DFT results

With PBEsol, we obtain for BrNa2O6Sc in No. 148 (with the lattice vectors of Na2ScO6I) a lowest zone-centre optic mode frequency (negative when imaginary) of 76.56 cm-1. Calculations on Ca2HfO6Zr in No. 12 with MACE-MPA-0 (machine-learned potential) yield a polycrystalline shear modulus in the Voigt-Reuss-Hill approximation of 61.63 GPa, a Young's modulus E in the Hill approximation of 160.2 GPa, a highest Γ-point phonon frequency of the simulation cell of 714.4 cm-1, an energy of mixing ΔE_mix (reference states: CaZrO3 and CaHfO3, both in space group Cmcm) of 1.136 meV per atom, an isotropic Poisson ratio (VRH) of 0.300 and a vL (polycrystal) of 6.131 km/s. Calculations on MgY4Zn2Al in R-3m with SG4 yield a formation energy from the elements of -0.3 eV/atom. Calculations on Br6Fr2KY in No. 225 with LDA+SOC (remark: without LO-TO splitting) yield an ω_max(Γ) of 218 cm-1. Calculations on GaPSiS in P3m1 with rev-vdW-DF2 (remark: without LO-TO splitting) yield an ω_max(Γ) of 480 cm-1. With r2SCAN, we obtain for MgCd3TeS2Se in Pm a one-third of the trace of the high-frequency dielectric tensor of 5.610 and a zero-frequency electronic refractive index (directional average) of 2.369. Calculations on AlB4Cr4In in No. 12 with r2SCAN yield a V/N of 10 Å³ per atom. Calculations on CdZn2STe2 in I-4m2 (-3% uniaxial strain along [001]) with PBEsol yield a lowest zone-centre optic mode frequency (negative when imaginary) of 36.86 cm-1. With PBEsol, we obtain for AlCaNi2 in No. 166 a mean density of states in a window of roughly ±0.2 eV centred on EF of 0.603 states/eV per atom, a ⟨vF⟩ of 4.617 10⁵ m/s, a polycrystalline shear modulus in the Voigt-Reuss-Hill approximation of 35.69 GPa, a Young's modulus E in the Hill approximation of 91.61 GPa, an elastic stiffness constant C11 of 173.1 GPa and an elastic stiffness constant C12 of 71.22 GPa. Calculations on GeInSb2 in No. 166 (with the lattice vectors of InSnSb2) with r2SCAN yield an average nearest-neighbor distance ⟨dNN⟩ of 3.021 Å and a Ge-site bond length averaged over the 6 nearest neighbours of 2.983 Å. With PBEsol, we obtain for CaIr2As2 in I4/mmm a mean density of states in a window of roughly ±0.2 eV centred on EF of 0.411 states/eV per atom. With PET-OMAD-S+D3(BJ) (machine-learned potential), we obtain for LuNaTe2 in No. 166 an elastic stiffness constant C44 of 22.66 GPa, an isotropic Poisson ratio (VRH) of 0.274, a vL (polycrystal) of 3.014 km/s, a transverse acoustic velocity vT in polycrystalline form of 1.683 km/s and a Debye characteristic temperature from elastic data of 183.8 K. With HSE06, we obtain for CoSiTa in No. 63 a mean density of states in a window of roughly ±0.2 eV centred on EF of 0.348 states/eV per atom. With r2SCAN, we obtain for Ba2SrCa3Mg6 in C2/m a formation energy from the elements of 0.0 eV/atom. Calculations on AlAsGa4N4 in No. 119 (pressurized to 20 GPa) with rev-vdW-DF2 yield a V/N of 12 Å³ per atom. With PET-OMAD-S (machine-learned potential), we obtain for Ga6PAs4Sb in P3m1 a Tr(κL)/3 at room temperature of 15.12 W m⁻¹ K⁻¹, a κL (⊥ c, 300 K) of 17.65 W m⁻¹ K⁻¹, a lattice thermal conductivity κL along c at room temperature of 10.07 W m⁻¹ K⁻¹ and a lattice thermal conductivity (κxx + κyy + κzz)/3 at room temperature with one isotope per element of 15.37 W m⁻¹ K⁻¹.